Simulation summary

Calculations on In5AlAs4Sb2 (P3m1) with r2SCAN yield a formation energy of -0.33 eV per atom.